{"formula": "Bi₄Cd₄Sr₃BaS₂", "sg": "No. 38", "xc": "DFT (PBEsol)", "volume [Å³/atom]": 31.0}
{"formula": "HgCs", "sg": "No. 221", "xc": "HISS+SOC", "theoretical band gap [eV]": 0.00}